Calculated properties

Compound & Space group & System & Theory & Remark & Result \\
\hline
Mg4Au4GaSn3 & P-43m & - & MACE-MPA-0 (machine-learned potential) & - & minimum optical phonon frequency ω_min at the Γ point (imaginary modes negative) 58.25 1/cm \\
Be3MgSeTe3 & R3m, #160 & -0.8% axial strain in the [0001] direction & DFT (r2SCAN) & - & cell volume per atom 23.6 Å³/atom \\
SrIrGe2 & R-3m, #166 & - & DFT (r2SCAN) & - & cell volume per atom 21.2 Å³/atom \\
Al2B3P4Sb & R3m, #160 & - & r²SCAN+SOC & - & average electron effective mass 0.35 m0 \\
Ba3NP & P6_3/mmc, #194 & - & DFT (r2SCAN) & - & direction-averaged hole mass m_h (harmonic mean) 0.324 m0 \\
ordered Ga0.5Al1.5NSb & Cmm2, #35 & - & HISS & - & computed band gap 0.00 eV \\
VRu2 & Immm, #71 & biaxial ε_∥ = -1.6%, (100) plane & PBEsol+DMFT & - & computed band gap 0.00 eV \\
Hf2Ti3Ir & R-3m, #166 & - & DFT (LDA) & doubtful: it includes the strain energy of another functional's geometry & enthalpy of formation -0.42 eV per atom \\
ordered Ga0.75Al0.25P0.25As0.75 & R3m, #160 & biaxial ε_∥ = -1.2%, (11-20) plane & DFT (PBEsol) & without LO-TO splitting & highest optical phonon frequency at Γ 385 1/cm \\
Sr2MgAlIn2 & Cm, #8 & +1.5% axial strain in the [010] direction & DFT (PBEsol) & - & cell volume per atom 28.2 Å³/atom \\
Ga4CO4 & Cmc21 & - & DFT (r2SCAN) & - & ρ 4.823 g/cm³; mean distance to the closest neighbouring atom 1.875 Å; cell parameter a 5.952 Å; b 8.778 Å; c lattice constant 9.356 Å; avg. distance from Ga to its 4 NNs 1.904 Å \\
Al6P3AsSb2 & P3m1, #156 & - & optB86b-vdW & - & computed E_g^dir 0.638 eV \\
BaAg2HfSe2S2 & C2, #5 & - & DFT (PBEsol) & - & ρ 6.146 g/cm³; mean distance to the closest neighbouring atom 2.551 Å; cell parameter a 9.802 Å; b 8.366 Å; c lattice constant 6.581 Å; β (conventional cell) 131.0 deg \\
Nb2GaAl3 & R-3m & - & TM & - & cell volume per atom 15.4 Å³/atom \\
CsK2InCl6 & R3 & +2% biaxial strain in the (0001) plane & DFT (r2SCAN) & without LO-TO splitting & highest optical phonon frequency at Γ 263 1/cm \\
TiFeNiAl & F-43m & +4.5% biaxial strain in the (001) plane & DFT (PBEsol) & - & minimum optical phonon frequency ω_min at the Γ point (imaginary modes negative) 186.5 1/cm \\
Ba6ZrSe8 & Fm-3m, #225 & - & DFT (r2SCAN) & - & cell volume per atom 37.0 Å³/atom \\
Ti3CoPt2Ge3 & R32, #155 & - & SCAN+rVV10 & doubtful: it includes the strain energy of another functional's geometry & enthalpy of mixing ΔH_mix from the P-6m2 end members TiPtGe and TiCoGe -9.847 meV atom⁻¹ \\
AgTlS & P3m1, #156 & cell parameters taken from KTlS & GW (G₀W₀@HSE06) & - & computed band gap 1.10 eV \\
Ta2Ru & P4/mmm, #123 & - & DFT (LDA) & - & cell volume per atom 15.8 Å³/atom \\
ZrAg3 & P6_3/mmc, #194 & - & optB86b-vdW & - & D(E) averaged from about 0.2 eV below to about 0.2 eV above E_F 0.848 states/eV per atom \\
Ba2Cu3AgO4 & C2/m & at 3 GPa & hybrid DFT (HSE06) & - & cell parameter a 11.53 Å; b 5.603 Å; c lattice constant 5.767 Å; ρ 6.426 g/cm³; mean distance to the closest neighbouring atom 1.992 Å; shortest bond length from Ba to its first coordination sphere 2.542 Å \\
Zr4Ge2CN & P-3m1, #164 & cell parameters taken from Zr4Sn2CN & hybrid DFT (HSE06) & - & D(E) averaged from about 0.2 eV below to about 0.2 eV above E_F 0.319 states/eV per atom \\
Be3ZnSeTe3 & Pm, #6 & biaxial ε_∥ = +2%, (100) plane & GFN1-xTB (tight binding) & - & cell volume per atom 22.8 Å³/atom \\